hexagonal lithium manganese borate by DFT (PBEsol) => net magnetic moment 0.00 μB per atom
tetragonal copper mercury iodide by DFT (PBE) => net magnetic moment 0.00 μB per atom
lithium nickel cobalt oxide (Li4NiCo3O8) (space group R-3m) by DFT (r2SCAN) => net magnetic moment 0.06 μB per atom
potassium sodium aluminum hydride (K3NaAlH6) (space group P-3m1) by DFT (r2SCAN) => net magnetic moment 0.00 μB per atom